{"compound": "tetragonal Ba4BiITe2", "space_group": "I4/mmm", "method": "PET-OMAD-S (machine-learned potential)", "E_f [eV atom⁻¹]": -1.55}
{"compound": "monoclinic Ag2GeSeTe", "space_group": "P21/m", "method": "DFT-r2SCAN", "V/N [Å³/atom]": 24.2}